First-principles data

tetragonal Si₃O₄N₂H₂ (I4̄2m) | the RPA on the volume (on r2SCAN's orbitals) | volume by the RPA 14.90 Å³ per atom
tetragonal Ir₃Cu₅ (P4/nmm) | r2SCAN | formation energy 0.02 eV per atom
NiCo3S4 (P-3m1) | r2SCAN+rVV10 | formation energy -0.40 eV per atom
monoclinic BiSi₂Se₆ (P2₁/c) | r2SCAN+rVV10 | density 4.76 g/cm³ | energy above competing phases 39 meV/atom | cohesive energy 3.57 eV/atom